Simulation summary

Crystal; Symmetry; Case; Functional; Remark; Result
Ag2HgGeO2Te2; C2, no. 5; -; HSE12; -; mean electron mass 0.12 m_e
In4AlPSb4; Imm2, no. 44; (010) slab, d_slab = 11.2 Å; HSE; -; electron affinity 3.87 eV
YZrN2; R-3m; (11-20) surface, 13.2 Å film; r2SCAN+SOC; -; work function 2.29 eV
Ca2Ir4ZnP3; P-4m2, no. 115; V_Ir^{0} (site 3 of 3), cell size N_atoms = 30; r²SCAN; -; density of states within about 0.4 eV of the Fermi level 0.330 states/eV per atom
USeO5; P21/m; sheet, 2 layers; r2SCAN+D3(BJ); -; calculated smallest direct gap 2.426 eV
MgCdZn2O4; I-4, no. 82; -; HSE; -; "calculated widest gap near the Fermi level 2.482 eV; calculated gap between filled and empty levels 2.482 eV"
Hf2ZrTaSi2; Fmm2, no. 42; (110) slab, d_slab = 4.5 Å; GGA-PBEsol; -; calculated band gap 0.00 eV
MgZr6Bi2; P-62m; -; HSE; doubtful: it includes the strain energy of another functional's geometry; energy of formation -0.25 eV/atom
OsTe2; Pnnm; (010) surface, 9.6 Å film; GGA-PBEsol; -; calculated band gap 0.00 eV
MoCr; Fd-3m, no. 227; (311) slab, d_slab = 7.2 Å; PET-OMat-S (machine-learned potential); -; surface energy 3.16 J/m2
SiTeI; C2/m; Se substituting for Te, 16.7% Se; r2SCAN+D3(BJ); -; "lattice constant a 15.05 Å; lattice constant b 3.867 Å; lattice constant c 7.989 Å; mean distance from the doped site to its 2 nearest neighbours 2.324 Å; change in volume per atom -1.872 %"
Na2SVO4F3; P-1, no. 2; -; HISS; -; "calculated gap between filled and empty levels 4.871 eV; largest spin moment on one atom 1.650 μB"
Sc6Al2O; Fm-3m, no. 225; (111) slab, d_slab = 20.2 Å; r²SCAN; -; "mean distance to the nearest neighbour 2.393 Å; distance between the film's outermost nuclei 17.94 Å; shortest distance between two atoms 2.182 Å"
La2NiZnO6; C2/m, no. 12; -; HSE; -; "calculated widest gap near the Fermi level 2.068 eV; calculated gap between filled and empty levels 2.068 eV"
Ca2ScBiO6; P2_1/c, no. 14; (010) slab, d_slab = 11.5 Å; HSE; -; "mean distance to the nearest neighbour 2.088 Å; distance between the film's outermost nuclei 10.67 Å; shortest distance between two atoms 1.892 Å"
Mg2IrAl3; P6_3/mmc, no. 194; (10-10) slab, d_slab = 9.1 Å; MS-PBEl; doubtful: it includes the strain energy of another functional's geometry; surface energy 0.99 J/m2